Sc2TiO5 in Cmcm
functional: HSE06
theoretical bandgap: 4.99 eV